Sc5Bi4Se (scandium bismuth selenide) (Immm) by MS0 (remark: doubtful: it includes the strain energy of another functional's geometry) → energy of formation -0.94 eV/atom
Tl3NaS2 (thallium sodium sulfide) (P-4m2) by PBEsol (remark: without LO-TO splitting) → top optical phonon 165 cm-1
Pd-Au-In compound Pd2AuIn (P4/mmm) by r2SCAN → energy of formation -0.48 eV/atom
NaTlHg2Sb2 (sodium thallium mercury antimonide) (P-3m1) by vdW-DF2 → volume 34.5 Å³/atom
Pb3Zn4Te7 (lead zinc telluride) (Cm) by SevenNet-l3i5 (machine-learned potential) → energy of formation -0.36 eV/atom
Sn2Ge5Se7 (R-3m), -1.5% biaxial strain in the (0001) plane by r2SCAN → lattice constant a 3.984 Å, lattice constant c 70.74 Å, density 5.910 g/cm³, mean distance to the nearest neighbour 2.839 Å, shortest distance from Ge to its first shell of neighbours 2.803 Å, longest distance from Ge to its first shell of neighbours 2.811 Å
ordered InAs0.875Sb0.125 (R3), under uniaxial strain of +1.5% in the [11-20] direction by PBEsol → lattice constant c 12.88 Å, density 6.140 g/cm³, mean distance to the nearest neighbour 2.647 Å, shortest distance from In to its first shell of neighbours 2.630 Å, longest distance from In to its first shell of neighbours 2.856 Å, mean transverse strain -0.412 %
KH3Cu2S2O10 (C2/m) by LDA+U → net moment 0.11 μB/atom
ZrPdSi (zirconium palladium silicide) (P-62m) by PBEsol → energy of formation -1.04 eV/atom
anti-Ruddlesden–Popper Ca4Bi2O, under biaxial strain of +4.5% in the (100) plane by r2SCAN → hole mass (harmonic mean over directions) 0.210 m_e, energy relative to the unstrained cell 31.22 meV/atom, mean in-plane stress, positive in tension 3.971 GPa
In3GaAl3P7 (indium gallium aluminum phosphide) (R3m) by GFN1-xTB (tight binding) → volume 23.5 Å³/atom
LuF3 (lutetium(III) fluoride) (Pm-3m), uniaxially strained by +2.4% along [001], zero transverse strain by HSE06@PBE → computed band gap 9.11 eV
Au-Zn-Mg compound Au8Zn2Mg (C2/m) by r2SCAN → volume 16.8 Å³/atom
In6AsN5 (P31m) by PBEsol0 → computed band gap 1.07 eV
Ba4AsTe2I (I4/mmm), using the Ba4SbTe2I cell parameters by r2SCAN → bulk modulus 24 GPa
Ti-Ru-Ni-Al compound TiRuNi3Al3 (Amm2) by r2SCAN → energy of formation -0.68 eV/atom